Formula	Symmetry	System	Method	Remark	Result
the aqueous cleavage of the B-O bond of [B(OH)F2-OSiH3]⁻ (a cluster model of borosilicate glass) by H3PO4	-	3 further explicit waters, etchant at 1 mol/L, dissociative path	ωB97M-V/SMD//B3LYP-D4	this method missed its lab check; rough, as its top isn't a saddle	gas-phase electronic contribution to the activation free energy at 25 °C -141.5 kJ mol⁻¹; contribution of implicit solvation to the free energy of activation at 25 °C 145.7 kJ mol⁻¹; ΔZPE term of the free-energy barrier ΔG‡ at 25 °C 4.2 kJ mol⁻¹; thermal enthalpy part of the Gibbs energy barrier at 25 °C 0.5 kJ mol⁻¹; entropy term (-TΔS) of the free energy barrier at 25 °C 51.7 kJ mol⁻¹
amorphous phase of InGaZnO4 (270 K/ps quench)	-	Zn atom (bonded to 4 O; 2.10 Å from the defect) at an O vacancy holding one H (charge +1; as H on metal; the missing O was bonded to 1 Ga and 3 Zn; nearest metals Ga at 1.8 Å, Zn at 2.1 Å, Zn at 2.3 Å, Zn at 2.8 Å and Zn at 2.9 Å)	r²SCAN	not checked against measurements; a learned potential made the glass; without the cell's charged background, about 0.2 eV higher per unit of positive charge; with the core hole its sign may differ	initial-state Zn 1s core-level binding energy shift relative to the Zn average in the defect-free film 0.34 eV; initial-state ΔBE(Zn 1s) vs. the same atom without the defect 0.50 eV
amorphous ternary oxide containing indium and zinc in a mole ratio of 1 to 1	-	In atom (neighbours O at 2.07, 2.09, 2.09, 2.17 and 2.42 Å; nearest metal Zn at 2.88 Å; 4.97 Å from the defect) at an O vacancy (charge +1; the missing O was bonded to 1 In and 3 Zn; nearest metals In at 1.8 Å, Zn at 1.9 Å, Zn at 2.2 Å, Zn at 2.6 Å and Zn at 3.3 Å)	r²SCAN	not checked against measurements; a learned potential made the glass; it may ionize in a larger cell; this method's Ga and In couplings were 30 to 70% too small in two measured radicals; the isotropic part lacks core polarization; this form is never the stable one in HSE06	¹¹⁵In Fermi contact hyperfine coupling 79.9 MHz; principal hyperfine parameter Aii of ¹¹⁵In (smallest in magnitude) 77.9 MHz; principal hyperfine parameter Aii of ¹¹⁵In (second largest in magnitude) 78.2 MHz; ¹¹⁵In HFCC (largest-magnitude principal component) 83.6 MHz
wurtzite indium nitride	-	substitutional Cr on the In site (CrIn), at chemical potentials of -1.55 eV (Cr) and 0 eV (In) with respect to the elemental reference phases	r2SCAN with HSE06 band edges	an unsure finite-size correction; not checked against measurements	formation energy at the VBM for charge state +3 -1.31 eV; formation energy at the VBM for charge state +2 -0.89 eV; formation energy at the VBM for charge state +1 -0.39 eV; midgap formation energy -0.29 eV
F on O's site in amorphous In-Ga-Zn oxide (In:Ga:Zn = 5:1:6)	-	Fermi level at the conduction band minimum, against ½F2 and ½O2	HSE06	a learned potential made the glass; not checked against measurements; some sites trap no further electrons; some of its traps are shallow in r2SCAN, and may ionise in a larger cell	σ(E_f) over sites, q = -1 0.59 eV
atomic I adsorbed on Ni/Si-terminated NiSi(111) precovered with 2.6 Si per nm²	-	1.16 nm² cell	optB88-vdW//rev-vdW-DF2	the same calculation in rev-vdW-DF2 missed its lab check on clean surfaces	surface binding energy of the adsorbate, Eb (negative if bound) -2.49 eV; coverage-induced change in adsorption energy from the clean surface (positive if weaker) 0.31 eV
a-Si3N4 with 4.3 F/nm² and 4.3 NH/nm²	-	reaction BuSH → SBu* + H* (by S-H scission, opening one of the surface's Si-N bonds; BuSH = butanethiol), 1.16 nm² surface unit cell	r2SCAN+rVV10	not checked against measurements; its edge-sharing tetrahedra may be unusually reactive; one patch of a glass that a learned potential made; the slab has a lower form	reaction energy to the adsorbed products, relative to the separated reactants -0.65 eV
zinc-blende GaP	F-43m	interstitial P, charge +1, atom: P with 2 P at 2.19 Å and 1 Ga at 2.22 Å, part of the defect	r2SCAN ΔSCF	such values missed their lab check, which had only other elements	P 2p core-level shift relative to the perfect crystal 0.69 eV; P 2p initial-state CLS vs. defect-free bulk 0.59 eV; ΔEB(P 2p) due to final-state effects (vs. the pristine host) 0.10 eV